First-principles data

MnAlSn (I4mm) by MACE-MPA-0 (machine-learned potential) → V/N 17 A^3/atom